Calculated properties

Compound	Symmetry	System	Theory	Result
VBiSrO₅	P-1, No. 2	-	r2SCAN+U	ρ_calc 5.59 g/cm3; energy above the lowest-energy combination of other phases -23 meV per atom
In₄AgNi	P4/mmm, No. 123	(101) face, slab: large	the study of adsorption in HSE06 (starting from r2SCAN's structures)	Ead of H using HSE06 -0.218 eV; energy of adsorption of CO from the Heyd–Scuseria–Ernzerhof (HSE06) functional -1.10 eV; HSE06 adsorption energy difference E_ads(H) − E_ads(CO) 0.88 eV
GaInAg₂O₄	P2/m, No. 10	-	HSE06 hybrid DFT	calculated minimum vertical gap between the valence and conduction bands 1.77 eV; calculated Eg (with SOC) 1.67 eV
europium(II) orthosilicate	Pnma, No. 62	(101) face	r2SCAN meta-GGA	r2SCAN E_ads(H₂, molecular) -0.13 eV